DFT results

| Compound | Symmetry | Case | Functional | Remark | Result |
|---|---|---|---|---|---|
| Ba₂CaPd₃O₆ | Fmmm, No. 69 | Sb at the Pd position (site 2 of 2), site fraction 1/6 | hybrid DFT (HSE06) | - | calculated largest energy gap near the Fermi level 2.550 eV; calculated ε(lowest unoccupied) − ε(highest occupied) 2.550 eV; net spin magnetic moment per cell 1 Bohr magnetons; largest local magnetic moment (spin contribution) 0.694 Bohr magnetons |
| BaPb₃O₄ | Pm, No. 6 | - | WC | doubtful: it includes the strain energy of another functional's geometry | enthalpy of formation -1.5 eV/atom |
| Sc₂MnTeO₈ | Cmmm, No. 65 | - | LDA+U | - | largest local magnetic moment (spin contribution) 3.016 Bohr magnetons |
| Ta₂NbRu₄Co₅ | Pm, No. 6 | neutral Ru vacancy (next to 6 Co, 1 Nb, 2 Ru and 3 Ta), relative to the pure elements, supercell of 24 atoms | DFT (r2SCAN) | - | formation energy E_f 2.2 eV |
| TaMoTe₄ | Pmn2₁, No. 31 | sheet, layer count 2 | HSE06+D3(BJ) | - | density of states within about 0.2 eV of the Fermi energy 0.338 states/eV per atom |
| WCrCo₂ | P4/mmm, No. 123 | Hf at the W position, site fraction 1/8 | DFT (r2SCAN) | - | unit cell dimension a 3.620 Å; c lattice constant 3.613 Å; avg. dopant–NN distance (12 neighbors) 2.614 Å; volume change per atom 1.181 % |
| Fe₈Zn(110) | I4/mmm, No. 139 | 11.9 Å thick layer | optPBE-vdW | - | density of states within about 0.2 eV of the Fermi energy 1.083 states/eV per atom; spin polarization near EF -43.27 %; largest local magnetic moment (spin contribution) 2.667 Bohr magnetons |
| Fe5Ir6Ga | C2/m | - | PET-OMat-S (machine-learned potential) | not the ground state | ΘD (elastic) 445.4 K |
| Zn2CdHg2Se2Te3 | Cm | - | PET-OMAD-S (machine-learned potential) | - | Hill shear modulus 16.71 GPa; E_VRH 44.83 GPa; maximum zone-centre vibrational frequency of the computational cell 201.2 cm⁻¹; ΔH_mix relative to Cd₃Hg₂Se₂Te₃ (Cm) and Zn₃Hg₂Se₂Te₃ (Cm) 1.467 meV atom⁻¹; ν_VRH 0.342; polycrystalline longitudinal sound velocity 3.218 km s⁻¹ |
| ZrGeSSe₃ | Cmc2₁, No. 36 | - | SG4 | doubtful: it includes the strain energy of another functional's geometry | enthalpy of formation -0.8 eV/atom |
| sodium lanthanum titanate | Pmn2₁, No. 31 | neutral O vacancy (site 2 of 4), 40 atoms/cell | DFT (r2SCAN) | - | maximum host-atom displacement 0.157 Å |
| PdPtCuAl | Fmmm, No. 69 | - | DFT (PBEsol) | - | calculated electronic band gap 0.0 eV |